AgNb2Te4 in C2/m by r2SCAN+rVV10 → bulk modulus K 62 GPa
rhombohedral Ga₇Rb in R3̄m, No. 166 by DFT (r2SCAN) → magnetic moment per atom 0.00 μB/atom
trigonal Ta₂Ca₄O₉ in P3̄c1, No. 165 by hybrid DFT (HSE06) → calculated smallest direct gap 6.30 eV, crystallographic density Dx 5.47 g/cm³, E_hull (compound itself excluded from the hull) -33 meV per atom
triclinic NiGeO₂ in P1, No. 1 by r2SCAN+U, with HSE06's ε∞ → ε(0) 18.0
trigonal ScTe₂ in P3̄m1, No. 164 by r2SCAN+rVV10 → mean atomic volume 30.2 Å3/atom
monticellite (calcium magnesium orthosilicate) in Pnma, No. 62, (100) facet by DFT (r2SCAN) → ionization potential 3.95 eV
tetragonal Al₂MgGeN₄ in I4̄2m, No. 121, temperature: 300, mass of: Mg, mass: 65.4 by Boltzmann equation in r2SCAN, with Mg's mass set to 65.4 → share of κ_lat due to interband phonon tunnelling at 300 K (r2SCAN, Boltzmann equation, mass substitution on one element) 0.00 %, four-phonon contribution to the total scattering rate of heat-carrying phonons at 300 K with one element's mass modified (BTE, r2SCAN) 2.0 %, mean free path Λ50 at which the normalized cumulative κ_lat reaches 0.5 (r²SCAN BTE, one element's mass modified, T = 300 K) 268.4 nm, κL along a at 300 K (BTE, r2SCAN, one element's mass modified) 85.52 W/(m K), b-direction κph at 300 K from the Peierls–Boltzmann equation at the r²SCAN level, with one element assigned a different atomic mass 85.52 W/(m K), c-axis lattice thermal conductivity at 300 K from the Boltzmann transport equation in r2SCAN with the atomic mass of one element altered 74.07 W/(m K)
monoclinic ordered AgInTe₁.₅Se₀.₅ in C2, No. 5 by DFT (r2SCAN) → magnetic moment per atom 0.00 μB/atom